r2SCAN predicts that the (110) antifluorite rubidium sulfide surface has a surface energy of 0.24 J/m2.